Computed values

r²SCAN run on W3NbTa4 (No. 47) finished: formation energy per atom = -0.07 eV/atom
r²SCAN run on Ba2Pd6ZnBi (C2/m) finished: formation energy per atom = -0.53 eV/atom
r²SCAN run on Na6O5AsBr (No. 216) finished: formation energy per atom = -1.74 eV/atom
r²SCAN run on PtPdSi (No. 189) finished: formation energy per atom = -0.73 eV/atom